Formula	Case	Functional	Remark	Average chain tilt angle with respect to the surface normal [deg]
bare tetragonal SrTiO3(001), TiO2-ended	ordered monolayer of the sulfonic acid C4H10O3S (R-SO3H → RSO3* + H*, R = butyl, H* on a surface anion), 2.2 molecules per nm², 2 per cell	rev-vdW-DF2	this kind of calculation missed its lab check; such tilts were far too large	72.5
bare (111)-oriented iridium surface	ordered monolayer of the amine C6H7N (R-NH2 → RNH2*, R = phenyl), 5.24 molecules per nm², 2 per cell	rev-vdW-DF2	this kind of calculation missed its lab check; such tilts were far too large; not every molecule is bonded to the surface	57.5
bare anatase TiO2(101)	ordered monolayer of the thiol C11H25NS (R-SH → RS* + H*, R = 11-aminoundecyl, H* on a surface anion), 5.17 molecules per nm², 2 per cell	rev-vdW-DF2	this kind of calculation missed its lab check; such tilts were far too large; protons moved, so the layer isn't quite the equation's product	30.5
bare hexagonal La2O3(0001)	ordered monolayer of the sulfonic acid C10H5F17O3S (R-SO3H → RSO3* + H*, R = 1H,1H,2H,2H-perfluorodecyl, H* on a surface anion), 2.99 molecules per nm², 2 per cell	rev-vdW-DF2	this kind of calculation missed its lab check; such tilts were far too large; includes a rearrangement of the surface	40.5
bare Au(111)	ordered monolayer of the carboxylic acid C7H6O2 (R-COOH → RCOO* + ½ H2, R = phenyl), 4.58 molecules per nm², 2 per cell	rev-vdW-DF2	this kind of calculation missed its lab check; such tilts were far too large; without the herringbone reconstruction	7
clean (1-102) facet of α-phase Al2O3	ordered monolayer of the alcohol C10H5F17O (R-OH → RO* + H*, R = 1H,1H,2H,2H-perfluorodecyl, H* on a surface anion), 2.74 molecules per nm², 2 per cell	rev-vdW-DF2	this kind of calculation missed its lab check; such tilts were far too large	48
clean rutile SnO2(110)	ordered monolayer of the carboxylic acid C7H6O2 (R-COOH → RCOO* + H*, R = phenyl, H* on a surface anion), 4.66 molecules per nm², 2 per cell	rev-vdW-DF2	this kind of calculation missed its lab check; sensitive to the slab's thickness; such tilts were far too large	32.5
pristine GaN(10-10)	ordered monolayer of the carboxylic acid C12H25NO2 (R-COOH → RCOO* + H*, R = 11-aminoundecyl, H* on a surface anion), 4.06 molecules per nm², 2 per cell	rev-vdW-DF2	this kind of calculation missed its lab check; such tilts were far too large	45.5
pristine TiN(100)	ordered monolayer of the alcohol C8H18O (R-OH → RO* + ½ H2, R = octyl), 3.2 molecules per nm², 2 per cell	rev-vdW-DF2	this kind of calculation missed its lab check; such tilts were far too large	55
pristine AlN(10-10)	ordered monolayer of the amine C6H7N (R-NH2 → RNH2*, R = phenyl), 4.32 molecules per nm², 2 per cell	rev-vdW-DF2	this kind of calculation missed its lab check; such tilts were far too large; protons moved, so the layer isn't quite the equation's product	39
uncoated W2N(001) in the tetragonal β-Mo2N structure type	ordered monolayer of the amine C4H11N (R-NH2 → RNH2*, R = butyl), 3.64 molecules per nm², 2 per cell	rev-vdW-DF2	this kind of calculation missed its lab check; such tilts were far too large	50.5
bare (110)-oriented tantalum surface	ordered monolayer of the sulfonic acid C12H26O3S (R-SO3H → RSO3* + ½ H2, R = dodecyl), 5.21 molecules per nm², 2 per cell	rev-vdW-DF2	this kind of calculation missed its lab check; such tilts were far too large	25.5
clean rutile GeO2(110)	ordered monolayer of the carboxylic acid C19H38O2 (R-COOH → RCOO* + H*, R = octadecyl, H* on a surface anion), 3.74 molecules per nm², 2 per cell	rev-vdW-DF2	this kind of calculation missed its lab check; sensitive to the slab's thickness; such tilts were far too large	48.5